Calculated properties

Task: estimate the r2SCAN result for orthorhombic CuF$_4$K$_2$ [Cmce].
Answer: magnetization M 0.14 μB per atom

Task: estimate the r2SCAN result for triclinic CuF$_6$Ru [P$\bar{1}$].
Answer: magnetization M 0.38 μB per atom

Q: What does r2SCAN+U give for orthorhombic MnVF$_5$·2H$_2$O [Imma]?
A: The magnetization M is 0.00 μB per atom.

Q: What does r2SCAN+U give for hexagonal BLiMnO$_3$ [P$\bar{6}$]?
A: The magnetization M is 0.00 μB per atom.